First-principles data

bare Ru(0001) slab, N atom (bonded to 2 C and Si) of intact adsorbed SiH3(NiPr2), coverage 0.99 per nm² by RPBE ΔSCF on r2SCAN+rVV10 geometries (remark: not checked against measurements; at best metastable, as a reacted form is lower) => N 1s binding energy shift relative to N bonded to 2 C and Si in gas-phase SiH3(NiPr2), with the work function of the adsorbate-free surface added -0.49 eV
SiH3I adsorbed on Si-terminated HfSi(210) (axes b < c < a) by detailed balance with unit sticking on optB88-vdW//rev-vdW-DF2 (remark: the same calculation in rev-vdW-DF2 missed its lab check on binding energies; some starts fell apart, so it may be short-lived) => desorption rate constant at 200 °C, log10(k/s⁻¹) -2.9, desorption rate constant at 300 °C, log10(k/s⁻¹) 0.5, desorption rate constant at 400 °C, log10(k/s⁻¹) 2.9
gas-phase dissociation Ta(NtBu)(NEt2)2⁻ → Ta(NEt2)2⁻ + NtBu by ωB97M-V//ωB97X-D3(BJ) (remark: not checked against measurements; a ground state's spin is unsure) => energy change on dissociation at 0 K 6.27 eV
bare Rh(111) slab, Br atom (bonded to H, and to Rh of the surface) of intact adsorbed HBr, coverage 1.01 per nm² by r2SCAN+rVV10 (remark: at best metastable, as a reacted form is lower) => Br–H bond length 1.44 angstrom, Br–Rh bond length to the surface 2.57 angstrom, Δz above the uppermost heavy atom of the adsorbate-free surface 2.7 angstrom
Cu(111) (clean surface), reaction HfCp(NMe2)3 → Hf(NMe2)3* + C5H5* (HfCp(NMe2)3 = (cyclopentadienyl)tris(dimethylamido)hafnium), 0.88 nm² cell by r2SCAN+rVV10 (remark: not checked against measurements) => ΔE_rxn (separated reactants → adsorbed products, surface annealed) -1.75 eV
hafnium nitride (Fm-3m), migration of the Zn interstitial by PBEsol on r2SCAN geometries (remark: not checked against measurements) => migration barrier in all three dimensions 2.54 eV, solution energy at the highest saddle point, relative to bulk Zn 10.97 eV, ΔE (true interstitial − most stable form, on a host atom's site) 1.40 eV, migration barrier for purely interstitial diffusion, without occupying a host lattice site 1.13 eV
isolated neutral Ca–Br diatomic system, lowest electronic state found, spin-unrestricted by scalar-relativistic Hartree-Fock (remark: unlike r2SCAN's) => number of excess majority-spin electrons at a distance of 0.9 Å 3, number of excess majority-spin electrons at a distance of 1.2 Å 3
tetragonal BaTiO3(001) thin film (space group P4mm) with chromium (001) top and bottom electrodes shorted together, 16 cation planes thick, ending in TiO2 below and BaO above, bcc Cr strained to fit the film, single domain, polarized away from the top interface, reached by spontaneous reversal from the opposite polarity, at the interface that the polarization points away from by r2SCAN+rVV10 (remark: not checked against measurements) => number of contacts from film O to electrode Cr, normalized by interface area 6.4 per nm², length of the shortest contact between oxygen in the film and chromium in the electrode 1.75 angstrom, mean interfacial bond length between film O and electrode Cr 1.75 angstrom, number of contacts from film Ba to electrode Cr, normalized by interface area 31.8 per nm², length of the shortest contact between barium in the film and chromium in the electrode 2.76 angstrom, mean interfacial bond length between film Ba and electrode Cr 3.49 angstrom
aluminum (Fm-3m), S at an interstitial site (S_i) by RPBE + defect scattering theory => residual resistivity per atomic percent in the dilute limit 4.39 μΩ cm per at.%
2H-tungsten disulfide, H at an interstitial site (H_i), 2H polytype, at the measured lattice, charge -1, atom: W with 6 S at 2.37 to 2.71 Å, 4.2 Å from the defect by r2SCAN ΔSCF (remark: such values missed their lab check, which had only other elements) => ΔE_B(W 4f) relative to the perfect crystal -1.06 eV, W 4f initial-state CLS vs. defect-free bulk -0.90 eV, final-state relaxation contribution to the W 4f BE shift from the perfect-lattice value -0.16 eV
amorphous InZnO_x (In/Zn = 2/1), O atom (bonded to 3 In and 1 Zn; 3.26 Å from the defect) at an O vacancy (charge +2; the missing O was bonded to 3 In; nearest metals In at 2.2 Å, In at 2.4 Å, In at 2.6 Å, In at 3.2 Å and Zn at 3.3 Å) by DFT (r2SCAN) (remark: such values missed their lab check; a learned potential made the glass; the sign means little, as η is near 1) => electric quadrupole coupling constant C_Q of the O-17 nucleus -1.69 MHz, EFG asymmetry parameter η 0.98
wurtzite AlN alloyed with Be and Zr at 12.5% and 12.5% of the cation sites, respectively, stress-free, one quasi-random Al36Be6Zr6N48 cell by r2SCAN+rVV10 => effective coordination number of aluminum 4.0, average bond length of Al 1.893 angstrom, effective coordination number of zirconium 4.1, average bond length of Zr 2.057 angstrom, effective coordination number of beryllium 3.6, average bond length of Be 1.815 angstrom
gas-phase reaction [Mg(SH)2]2 → 2 Mg(SH)2 by CCSD(T)//PBE0-D3(BJ) (remark: not checked against measurements) => 298 K dissociation enthalpy 180.2 kJ mol⁻¹
aqueous conversion of [Zn(C4H5NO4)(H2O)3] (octahedral, singlet, ligand bound by 1 amine N and 2 carboxyl O) to [Zn(C4H5NO4)(H2O)2] (trigonal bipyramidal, singlet, ligand bound by 1 amine N and 2 carboxyl O), balanced by liquid water; ligand, in any protonation state: iminodiacetate by ωB97M-V/SMD//B3LYP-D4 with 12 explicit outer waters and a learned potential's vibrations (remark: not checked against measurements; unsure by about 10 kJ/mol) => ΔG°(25 °C) 23.0 kJ mol⁻¹
gas-phase reaction SiMe3(NEt2) + NH3 → SiMe3(NH2) + HNEt2 by PBE0-D3(BJ) (remark: not checked against measurements) => enthalpy change of the reaction at 298 K -3.2 kJ mol⁻¹, reaction entropy ΔS_r (298 K, 1 bar) 32 J/(mol K)
unsupported 8-cation-layer (101) slab cleaved from ferroelectric o-ZrO2 (Pca21), polar axis c, with 1 × (O replaced by N on the positive face and H⁺ added on the negative face) per 37 Å² cell by HSE06 on r2SCAN+rVV10 geometries (remark: this method missed its lab check; sensitive to the arrangement of H; the k-mesh can miss a band edge) => bulk-referenced IP on the positive side of the polarization 7.19 eV, ionization energy from the bulk VBM at the negative polar surface 6.64 eV
low-density a-InGaZnO4 model with ρ = 4.75 g·cm⁻³, O atom (bonded to 1 In, 1 Ga and 2 Zn at 1.84 to 2.21 Å), defect-free, quenched sample 7 by HSE06 on r2SCAN geometries (remark: such values missed their lab check; a learned potential made the glass) => electric quadrupole coupling constant C_Q of the O-17 nucleus -3.24 MHz
reaction Ti(N(CH3)2)4* + H* → Ti(N(CH3)2)3* + HN(CH3)2* on Si-terminated TiSi(210) (axes b < c < a) by harmonic transition-state theory on rev-vdW-DF2 (remark: this method missed its lab check on barriers) => log10 of the forward rate constant in s⁻¹ at 200 °C, per site at unit coverages 6.4, log10 of the forward rate constant in s⁻¹ at 300 °C, per site at unit coverages 7.6, log10 of the forward rate constant in s⁻¹ at 400 °C, per site at unit coverages 8.5, log10(k_rev/s⁻¹) at 300 °C, per site at unit coverages -2.0
low-cristobalite SiO2 (101) facet terminated by single silanols at 4.9/nm², C atom (in a molecule with no bond to the surface; bonded to 3 H and O) of intact adsorbed SiMe3(OMe), coverage 0.61 per nm² by r2SCAN ΔSCF on r2SCAN+rVV10 geometries (remark: its lab check passed, but had no case like this) => E_B(C 1s) (adsorbate-free surface E_vac = 0, calibrated to one experimental line) 292.07 eV
gas-phase reaction Hf(CH3O)3Cp + Si(O)(OSiH3)2 → Hf(OSi(OCH3)(OSiH3)2)(CH3O)2Cp, second reactant: a molecular model of a silanone, which is an Si=O; surface modeled: silica by ωB97X-D3(BJ) => Hirshfeld charge at the Hf center of the product 0.75 e, Hirshfeld partial charge on Si at the reaction center of the product 0.57 e
(001)-oriented polar orthorhombic Hf0.5Zr0.5O2 (space group Pca2_1) between short-circuited titanium-terminated TiN(111) electrodes, 8 cation planes thick, ordered alloy, rock-salt TiN strained to fit the film, abrupt single-domain model, polarization counted from cubic fluorite, with 1/2 N added for each outermost cation at its top interface, polarized away from the top interface by HSE06 band edges on the r2SCAN+rVV10 line-up (remark: this method missed its lab check; the film became distorted at an interface) => electron Schottky barrier height with polarization pointing away from the interface 1.54 eV, electron barrier height for polarization directed toward the interface 0.91 eV, Φ_p (P pointing away from the interface) 4.19 eV, hole Schottky barrier height with polarization pointing toward the interface 4.83 eV
amorphous In-Ga-Zn oxide (In:Ga:Zn = 3:2:1), In atom (bonded to 6 O; to 5 O without the defect; 3.95 Å from the defect) at interstitial H (charge -1; as a hydroxyl; nearest metals Zn at 2.6 Å, Ga at 2.6 Å, In at 2.8 Å, Ga at 2.9 Å and Zn at 3.3 Å) by HSE06 on r2SCAN geometries (remark: such values missed their lab check, which had only other elements; a learned potential made the glass; metals trap two of the electrons, and in HSE06 such forms are almost never as stable as charge +1; includes a lasting rearrangement of the glass) => ¹¹⁵In quadrupole coupling C_Q (eQV_zz/h) 236 MHz
isolated neutral Te–Bi diatomic system, lowest electronic state found, relative to the separate atoms by scalar-relativistic LDA (remark: not checked against measurements; lacks spin-orbit coupling, which matters here) => potential energy of interaction with the atoms 2 Å apart 2.340 eV, potential energy of interaction with the atoms 2.2 Å apart -1.774 eV, potential energy of interaction with the atoms 2.4 Å apart -3.418 eV
isolated neutral Li–Be diatomic system, lowest electronic state found, spin-unrestricted by scalar-relativistic CCSD(T) (remark: unlike r2SCAN's) => number of excess majority-spin electrons at a distance of 0.1 Å 1, number of excess majority-spin electrons at a distance of 0.25 Å 1, number of excess majority-spin electrons at a distance of 0.3 Å 1, number of excess majority-spin electrons at a distance of 1.1 Å 1, number of excess majority-spin electrons at a distance of 1.2 Å 1